{"formula": "monoclinic Sc₃MoN₄", "sg": "P2/c, #13", "xc": "HSE", "calculated smallest valence-to-conduction band separation at the same k-point [eV]": 1.45, "D_calc [g/cm³]": 5.49, "decomposition energy (negative if stable) [meV/atom]": -11}
{"formula": "Mn2FeAl4", "sg": "C2/m", "xc": "time-dependent r2SCAN", "main peak position of the TDDFT energy-loss function [eV]": 17.8}
{"formula": "tetragonal La₂GeS", "sg": "I4₁/amd, #141", "case": "(105) face", "xc": "r²SCAN", "surface formation energy [J/m2]": 0.86}
{"formula": "Ti5Ni3", "sg": "Cmcm", "xc": "r²SCAN", "D_calc [g/cm³]": 5.94, "decomposition energy (negative if stable) [meV/atom]": 55, "cohesive energy per atom [eV atom⁻¹]": 4.93, "electronic density of states at the Fermi level N(EF) [per eV per atom]": 0.78}
{"formula": "C15b ZrCu₅", "xc": "r²SCAN", "calculated band gap [eV]": 0.00}
{"formula": "cubic Ge₃Te₄", "sg": "Fd3̄m, #227", "xc": "r2SCAN+rVV10", "elastic shear modulus [GPa]": 11, "Young modulus [GPa]": 30}
{"formula": "Ta2BS", "sg": "P63/mmc", "xc": "r²SCAN", "bandwidth of hyperbolic dispersion [eV]": 0.00, "C*ab": 8, "lightness in CIE L*a*b* colour space": 72.7, "CIELAB red–green component": 5, "b*": 6, "lowest of the three principal plasma energies [eV]": 4.27}
{"formula": "hexagonal Dy₃Pd₂In₃", "sg": "P6̄2m, #189", "xc": "r2SCAN+rVV10, from the optical spectrum", "plasma frequency of the conduction electrons [eV]": 3.77}
{"formula": "monoclinic Li₄Sr₃Ge₂N₆", "sg": "C2/m, #12", "xc": "r2SCANh", "calculated smallest valence-to-conduction band separation at the same k-point [eV]": 3.61, "calculated band gap in the presence of spin-orbit coupling [eV]": 3.42, "D_calc [g/cm³]": 4.49, "decomposition energy (negative if stable) [meV/atom]": -10}
{"formula": "rhombohedral Zn₂Fe₃CrO₈", "sg": "R3̄m, #166", "xc": "r2SCAN+U", "remark": "without LO-TO splitting", "highest Γ-point phonon frequency [cm^-1]": 670}
{"formula": "triclinic RbSnTe₃", "sg": "P1̄, #2", "xc": "HSE06 with independent particles, at long wavelengths", "static birefringence Δn (HSE06, IPA)": 0.518, "HSE06 independent-particle refractive index in the long-wavelength limit": 2.86}
{"formula": "B2 terbium monobismuthide", "xc": "r2SCAN+rVV10", "formation enthalpy [eV atom⁻¹]": -0.78}
{"formula": "orthorhombic La₂CdO", "sg": "Cmcm, #63", "xc": "r²SCAN", "D_calc [g/cm³]": 7.08, "decomposition energy (negative if stable) [meV/atom]": 83, "cohesive energy per atom [eV atom⁻¹]": 4.59}
{"formula": "orthorhombic YRhGa₃Ge", "sg": "Cmcm, #63", "xc": "r²SCAN", "cell volume per atom [Å³ per atom]": 17.8}
{"formula": "ZnTe", "sg": "F-43m", "experimental value": "density = 5.641 g/cm³ (sphalerite type, 298 K, X-ray diffraction)", "xc": "GGA-PBEsol", "D_calc [g/cm³]": 5.74, "decomposition energy (negative if stable) [meV/atom]": -293}
{"formula": "gamma-iron(III) oxyhydroxide", "sg": "Cmc2₁, #36", "xc": "r2SCAN+U with the gap of HSE06, with independent particles", "k (film, λ = 248 nm)": 0.76, "film RI at 248 nm": 2.49}